Computed values

Formula & Case & Functional & Remark & Smallest Mo-Si spacing around the Mo solute [Å] & Smallest Mo-Co spacing around the Mo solute [Å] & net atomic charge of the Mo solute (Bader) [e] & V$_{Voronoi}$ of the Mo solute [Å3] \\
\hline
Mo substituting for Co at the coincidence interface of Si-terminated CoSi2(111) with β-Si3N4(0001) & most stable site, one solute atom per 0.49 nm², matched at 4:1 surface cells, rotated by 0°, Si3N4 strained by -1.2% and -1.2% & r2SCAN & an idealized interface, with no sites tried inside the Si3N4 & 2.46 & 3.26 & 0.08 & 15.6 \\